DFT results

With PBEsol, we obtain for a (001) slab of TiSi2 (with a thickness of about 7 Å) a lattice constant a of 3.518 Å, a cell parameter along the b axis of 13.35 Å, an average nearest-neighbour interatomic distance of 2.454 Å and an out-of-plane distance between the outermost atoms of 5.534 Å.
With MACE-MPA-0 (machine-learned potential), we obtain for BaSrHf2O6 [Cmmm] a V/N of 14.5 A^3/atom.
Calculations on NbTaN2 [P-6m2] with LDA (remark: doubtful: it includes the strain energy of another functional's geometry) yield an E_f of -1.79 eV per atom.
Calculations on a neutral W vacancy in W2Nb2AsP3 [Fmm2] (24-atom cell, from the pure elements) with SevenNet-0 (machine-learned potential) yield an energy of formation of 0.51 eV.
With PBE, we obtain for the (100) surface of Sc2InN3 [C2/m] (9.5 Å film) a theoretical Eg (direct) of 0.177 eV.
Calculations on the (110) surface of AgCuAl2 [P4mm] (4.0 Å film) with EAM (force field) yield a surface energy of 1.19 J m⁻².
With PBE+D3(BJ), we obtain for antimony replacing sulfur (next to 3 W) in MoWS2Se2 [R3m] (substituted fraction x = 1/8) a theoretical HOMO-LUMO energy gap ΔEHL of 0.000 eV.
With PBE, we obtain for arsenic replacing silicon (site 1 of 6) in AuLaBaSi3 [Amm2] (substituted fraction x = 1/12) an electronic density of states near the Fermi level (within about 0.4 eV) of 0.474 states/eV per atom.